Am2CrGa6 in Fm-3m; r²SCAN; states at Fermi level with spin-orbit coupling: 0.51 per eV per atom
Rb2Pu3AsO12 in P-1; r2SCAN+U; other spins edge below the valence band top: 0.59 eV; other spins edge above the conduction band bottom: 0.67 eV
Mg30ZnTiO32 in P4/mmm; r2SCAN+U; other spins edge below the valence band top: 3.81 eV; other spins edge above the conduction band bottom: 0.04 eV
Bi25VO40 in C2; r²SCAN; calculated band gap: 2.35 eV
Tb2FeGa8 in P4/mmm; r²SCAN; plasma frequency: 3.70 eV; rms Fermi velocity: 5.55 ×10⁵ m/s; resistivity times mean free path: 21.4 ×10⁻¹⁶ Ω m²; lowest plasma frequency: 3.55 eV; highest plasma frequency: 3.77 eV; resistivity times mean free path along best axis: 20.6 ×10⁻¹⁶ Ω m²
LiBaAlF6 in P21/c; r²SCAN; elastic constant (C44): 29.9 GPa; elastic constant (C55): 35.3 GPa; elastic constant (C66): 29.5 GPa; elastic constant (C15): -0.5 GPa; elastic constant (C25): 3.7 GPa; elastic constant (C35): -8.7 GPa
Cs2PaTe3O12 in R-3m; r²SCAN; interband ε2 (0.5 eV): 0.00; interband ε2 (0.75 eV): 0.00; interband ε2 (1 eV): 0.00; interband ε2 (1.25 eV): 0.01; interband ε2 (1.5 eV): 0.03; interband ε2 (2 eV): 0.20
Cu2ZnSiSe3S in Cm; r²SCAN; hole mass (at 8° from a): 0.57 m_e; hole mass (at 8° from the normal to the ab plane): 0.82 m_e; hole mass (along b): 1.1 m_e